| Formula | Space group | Case | Theory | Remark | Result |
|---|---|---|---|---|---|
| RhIr2Se8 | P-1 | - | vdW-DF2 | - | near-Fermi-level density of states (DOS, window half-width ≈ 0.4 eV) 0.396 states/eV per atom |
| AgRhSe2 | R-3m | - | MACE-MPA-0 (machine-learned potential) | - | C11 90.36 GPa; C12 59.72 GPa; C13 52.02 GPa; C33 69.06 GPa; C44 -7.28 GPa |
| Ta2LaNaO6 | Fm-3m | - | AM05 | doubtful: it includes the strain energy of another functional's geometry | ΔHf -2.7 eV per atom |
| Ti8P2Sb5As | Fmm2 | - | HISS | - | calculated band gap 0.0 eV |
| CuCo | R-3m | at 10 GPa | LAK | - | calculated band gap 0.0 eV |
| Mg2CuHg3O6 | C2/m | - | MACE-MPA-0 (machine-learned potential) | - | VRH shear modulus G 29.50 GPa; Young's modulus E in the Hill approximation 79.85 GPa; Poisson's ratio (Voigt–Reuss–Hill average) 0.353; vL (polycrystal) 4.000 km s⁻¹; transverse elastic wave velocity in the polycrystal 1.906 km s⁻¹; θD from elastic constants 266.1 K |
| KCsTeF6 | P312 | +1.2% shear strain between [0001] and [11-20] | DFT-PBEsol | - | calculated smallest direct gap 4.202 eV |
| Sc6SiC | P2/m | - | DFT-PBEsol | doubtful: the average over energy may be far from the value at the Fermi level itself, and can even change the other way | near-Fermi-level density of states (DOS, window half-width ≈ 0.2 eV) 1.227 states/eV per atom |
| AlPt7 | Fm-3m | at 6 GPa | r2SCAN+SOC | doubtful | near-Fermi-level density of states (DOS, window half-width ≈ 0.2 eV) 0.916 states/eV per atom |
| Sn2AgNi4Sb | I4/mmm | - | DFT-r2SCAN | - | near-Fermi-level density of states (DOS, window half-width ≈ 0.2 eV) 0.638 states/eV per atom |
| Ti4MoCu3 | P4/mmm | -2.4% uniaxial strain along [100] | MACE-MPA-0 (machine-learned potential) | - | cell volume per atom 15 A^3/atom |
| PtTiSe2Te2 | P3m1 | - | DFT-r2SCAN | - | calculated band gap 0.0 eV |
| Ag4Au4Pt | I4/mmm | - | DFT-r2SCAN | - | a-axis length 8.595 Å; lattice parameter c 4.176 Å; crystal density 15.23 g/cm^3; avg. NN distance rNN 2.836 Å |
| As4TeO7 | P-1 | - | B1WC | - | calculated smallest direct gap 2.603 eV |
| Na4UO5 | I4/m | +0.75% uniaxial strain along [001] | PET-OMat-S (machine-learned potential) | - | cell volume per atom 14 A^3/atom |
| ZnPb2SnS4 | C2/m | - | DFT-HSE06 | - | calculated smallest direct gap 1.026 eV |